Simulation summary

We ran r2SCAN meta-GGA on O at the Σ5 (310)/[001] symmetric tilt GB in body-centred cubic Mo (solute coverage of one atom per 0.78 nm²) (remark: not checked against measurements) and found that its segregation energy of the interstitial solute to the free surface, referenced to an interstitial site in bulk Mo, most favourable site on either fracture surface (negative favours segregation) is -4.32 eV.